crystal & case & functional & remark & result \\
\hline
amorphous indium zinc oxide with an atomic In:Zn ratio of 2:1 & Zn atom (neighbours O at 2.01, 2.03, 2.12 and 2.25 Å; H at 1.71 Å; nearest metal Zn at 2.88 Å; 1.71 Å from the defect) at an O vacancy holding two H (charge 0; as two H on metals; the missing O was bonded to 2 In and 2 Zn; nearest metals In at 2.1 Å, Zn at 2.2 Å, Zn at 2.3 Å, In at 2.3 Å and Zn at 3.3 Å) & DFT-r2SCAN & such values missed their lab check; a learned potential made the glass & zinc-67 quadrupolar coupling C_Q -20.5 MHz; ηQ 0.26 \\
amorphous indium zinc oxide with an atomic In:Zn ratio of 1:3 & Zn atom (neighbours O at 1.93, 1.93 and 2.03 Å; H at 1.60 Å; nearest metal Zn at 2.62 Å; 1.6 Å from the defect) at an O vacancy holding one H (charge +1; as H on metal; the missing O was bonded to 2 In and 2 Zn; nearest metals Zn at 1.8 Å, Zn at 2.3 Å, In at 2.5 Å, In at 2.6 Å and Zn at 2.8 Å) & LAK on r2SCAN geometries & such values missed their lab check; a learned potential made the glass & zinc-67 quadrupolar coupling C_Q 15.6 MHz; ηQ 0.79 \\
amorphous phase of In-Ga-Zn-O with 4:2:3 cation stoichiometry & Zn atom (bonded to 5 O; 3.62 Å from the defect) at an O vacancy holding two H (charge 0; as two H on metals; the missing O was bonded to 2 In and 2 Ga; nearest metals Ga at 1.7 Å, Ga at 2.2 Å, In at 2.4 Å, In at 2.4 Å and Zn at 3.6 Å) & HSE06 on r2SCAN geometries & such values missed their lab check; a learned potential made the glass & zinc-67 quadrupolar coupling C_Q 8.8 MHz \\
amorphous phase of In-Ga-Zn-O with 1:3:6 cation stoichiometry & Zn atom (bonded to 4 O; 3.54 Å from the defect) at an O vacancy (charge 0; the missing O was bonded to 1 Ga and 3 Zn; nearest metals Zn at 1.5 Å, Zn at 1.6 Å, Zn at 1.9 Å, Ga at 2.6 Å and Zn at 3.1 Å) & HSE06 on r2SCAN geometries & such values missed their lab check; a learned potential made the glass; includes a lasting rearrangement of the glass & zinc-67 quadrupolar coupling C_Q 16.0 MHz \\
amorphous indium zinc oxide with an atomic In:Zn ratio of 1:5 & Zn atom (bonded to 4 O; 3.38 Å from the defect) at an O vacancy holding one H (charge -1; as H on metal; the missing O was bonded to 4 Zn; nearest metals Zn at 1.8 Å, Zn at 1.9 Å, Zn at 2.4 Å, Zn at 2.6 Å and Zn at 3.2 Å) & DFT-r2SCAN & such values missed their lab check; a learned potential made the glass; it may ionize in a larger cell; metals trap two of the electrons, and in HSE06 such forms are almost never as stable as charge +1 & zinc-67 quadrupolar coupling C_Q -17.0 MHz; ηQ 0.68 \\
amorphous indium zinc oxide with an atomic In:Zn ratio of 1:1 & Zn atom (bonded to 4 O; 2.87 Å from the defect) at an O vacancy holding two H (charge 0; as two H on metals; the missing O was bonded to 2 In and 1 Zn; nearest metals Zn at 1.9 Å, In at 2.0 Å, In at 2.1 Å, In at 3.1 Å and In at 3.4 Å) & LAK on r2SCAN geometries & such values missed their lab check; a learned potential made the glass; includes a lasting rearrangement of the glass & zinc-67 quadrupolar coupling C_Q -19.8 MHz \\
InGaZnO4 (amorphous) & Zn atom (bonded to 5 O at 1.91 to 2.13 Å), defect-free, melt-quenched sample 6 & DFT-r2SCAN & such values missed their lab check; a learned potential made the glass & zinc-67 quadrupolar coupling C_Q 18.7 MHz; ηQ 0.69 \\
amorphous phase of In-Ga-Zn-O with 2:1:1 cation stoichiometry & Zn atom (bonded to 4 O and 1 H; to 4 O without the defect; 1.95 Å from the defect) at interstitial H (charge -1; as H on metal; nearest metals In at 1.8 Å, Zn at 2.0 Å, In at 2.8 Å, In at 2.9 Å and Ga at 2.9 Å) & HSE06 on r2SCAN geometries & such values missed their lab check; a learned potential made the glass; usually not the lowest form at this charge & zinc-67 quadrupolar coupling C_Q -34.1 MHz \\